Simulation summary

Compound  Space group  Case  Functional  Remark  Result
CsRbSn2O3  R-3m  -  DFT (PBEsol)  -  formation energy -1.44 eV per atom
SnPb₂SiP₄  I-4  -  HSE06 hybrid DFT  -  density 5.734 g/cm³; mean distance to the nearest neighbour 2.450 Å; lattice constant a 6.821 Å; lattice constant c 8.529 Å; mean distance from the Pb site to its 4 nearest neighbours 2.953 Å
V6CrFe  Cmmm  at 5 GPa  vdW-DF2  -  density of states within about 0.2 eV of the Fermi level 1.069 states/eV per atom
Ir₂LaGeSi  I4mm  -  rMS-RPBEl  -  formation energy -0.92 eV per atom
Zn₂Cd₅Se₂Te₅  R3m  +0.8% uniaxial strain along [0001]  SevenNet-0 (machine-learned potential)  -  energy relative to the unstrained cell 0.288 meV/atom; uniaxial stress, positive in tension 0.356 GPa
Cs2RhBr5  P4/mmm  -  SevenNet-0 (machine-learned potential)  without LO-TO splitting  highest zone-center phonon frequency 188 cm⁻¹
In2PAs  Pm  -  HSE06 hybrid DFT  -  calculated band gap 0.90 eV
ordered Mg₀.₅Cd₀.₅Se  P-4m2  -  AM05  -  volume 27.5 Å³ per atom